According to r2SCAN+U, CaMnF₄ in I4/mcm, no. 140 has an electron effective mass in the ab plane of 0.56 m₀ and a me* along c of 0.59 m₀.

According to r2SCAN+rVV10, Ir(SH)S in R3m, no. 160 has an electron effective mass in the ab plane of 0.46 m₀ and a me* along c of 0.60 m₀.

According to r2SCAN, Tl₂RuW₃O₁₂ in C2/m, no. 12 has an electron effective mass along the a axis of 1.2 m₀, an electron effective mass along b of 4.3 m₀ and a conduction-band effective mass normal to the (001) plane of 5.0 m₀.

According to r2SCAN, Bi2MgS4 in C2/m has an electron effective mass along b of 0.21 m₀, an electron effective mass at 2° from the c axis of 0.52 m₀ and an effective mass of conduction electrons along a direction inclined 2° to the reciprocal lattice vector a* of 1.2 m₀.

According to r2SCAN+rVV10, Rb₂LiGaSb₂ in Ibam, no. 72 has a me* along c of 0.48 m₀, an electron effective mass along the a axis of 0.54 m₀ and an electron effective mass along b of 26 m₀.

At the r2SCAN+U level, ZnMn₂F₆ in Pnnm, no. 58 shows an electron effective mass along b of 0.51 m₀, a me* along c of 0.52 m₀ and an electron effective mass along the a axis of 0.57 m₀.

According to r2SCAN+rVV10, CsTlRuCl₆ in P312, no. 149 has an electron effective mass in the ab plane of 11 m₀ and a me* along c of 3.7 m₀.

At the r2SCAN level, Pb₂TcF₈ in C2/m, no. 12 shows an electron effective mass along b of 7.6 m₀.

According to r2SCAN, NaAgPtF₆ in P3̄1c, no. 163 has an electron effective mass in the ab plane of 4.4 m₀ and a me* along c of 1.9 m₀.

At the r2SCAN+rVV10 level, C₆H₄Cl₂CoN₂ in Pnma, no. 62 shows an electron effective mass along b of 7.0 m₀.

At the r2SCAN+rVV10 level, C₁₈H₁₅Cl₆NO₅ in P1, no. 1 shows a conduction-band effective mass at 6° from the a axis of 2.9 m₀, an electron effective mass at 25° from the b axis of 8.9 m₀ and an effective electron mass at 18° to the ab-plane normal of 21 m₀.

According to r2SCAN, K₂MgBe₂Se₄ in C2/m, no. 12 has an electron effective mass along b of 0.29 m₀, a conduction-band effective mass at 5° from the a axis of 0.47 m₀ and an effective electron mass at 5° to the ab-plane normal of 1.6 m₀.